First-principles data

With r2SCAN meta-GGA, we obtain for Pt4GeSi3 [Pm] (-3.6% biaxial strain in (100), no Poisson relaxation) a near-Fermi-level density of states (DOS, window half-width ≈ 0.2 eV) of 0.227 states/eV per atom, an E_strain of 59.23 meV per atom and an average in-plane stress (tensile positive) of -18.62 GPa.
With rev-vdW-DF2, we obtain for Si3CSn2 [P3m1] a near-Fermi-level density of states (DOS, window half-width ≈ 0.2 eV) of 0.144 states/eV per atom.
With DFT (PBEsol), we obtain for Hf2InC MAX phase [P63/mmc] a near-Fermi-level density of states (DOS, window half-width ≈ 0.2 eV) of 0.250 states/eV per atom.
Calculations on MoFeP2 [P-3m1] with SCAN yield a near-Fermi-level density of states (DOS, window half-width ≈ 0.2 eV) of 0.547 states/eV per atom and an average Fermi velocity of 3.347 10⁵ m/s.